Simulation summary

According to DFT-r2SCAN, an O atom (of a hydroxyl; neighbours Ga at 1.92 Å (which has 4 O), Ga at 1.95 Å (4 O); H at 0.974 Å; 0.97 Å from the defect) at an O vacancy holding two H (charge +2; as one H on metal and a hydroxyl; the missing O was bonded to 2 Ga and 1 Zn; nearest metals Ga at 1.9 Å, Ga at 1.9 Å, Ga at 3.5 Å, Zn at 3.8 Å and Ga at 3.8 Å) in amorphous ternary oxide containing gallium and zinc in a mole ratio of 1 to 1 (remark: not checked against measurements; a learned potential made the glass; includes a lasting rearrangement of the glass; without the cell's charged background, about 0.2 eV higher per unit of positive charge; with the core hole its sign may differ) has an O 1s binding energy shift without final-state effects, relative to the O average in the defect-free film of 1.07 eV and an O 1s BE shift (initial state only, same atom, defective minus pristine) of 1.11 eV.

At the RPBE on rescaled r²SCAN geometries level, a freestanding NW (wire axis ∥ [0001], D = 0.65 nm) of trigonal Ta$_2$N (ditantalum nitride) [#164] (12 atoms per repeat, as Ta8N4) (remark: another spin state competes) shows a g(E$_F$), electronic density of states per atom at the Fermi level of 0.873 states/(eV atom).